## Bi3AsSe6, isolated sheet, +4.8% uniaxial strain along a shortest lattice vector, other dimensions held
DFT-PBE results
mean nearest-neighbour distance: 2.800 Å
vertical distance between the top and bottom atoms: 6.840 Å
smallest first-neighbour distance of arsenic: 2.478 Å
maximum first-shell As–neighbour separation r_max: 3.208 Å

## MoPd2NiGe2 (P-4m2), -0.8% biaxial strain in the (100) plane
DFT-r2SCAN results
remark: doubtful: the cells may differ in a second way, such as a distortion that only some of them made, so their differences needn't come from the stated change
mean nearest-neighbour distance: 2.458 Å
smallest first-neighbour distance of molybdenum: 2.517 Å
maximum first-shell Mo–neighbour separation r_max: 2.578 Å